## Ti4NbO5 (C2/m), spin-orbit: if heavy
linear response in r2SCAN results
λ_e-ph: 0.83

## In₃AsS₂ (Immm)
r2SCAN results
magnetization M: 0.00 μB/atom

## PaSn₄ (I4/m)
r2SCAN results
max. atomic moment: 0.78 μ_B
μ_0M: 0.00 T
magnitude of the spin polarization at the Fermi level: 0.00 %
energy of the lowest non-ferromagnetic order relative to the ferromagnetic state: -9 meV per magnetic atom

## Ca₃SnTe₄ (310) surface (Pm3̄m)
r2SCAN+rVV10 results
surface energy: 0.55 J/m²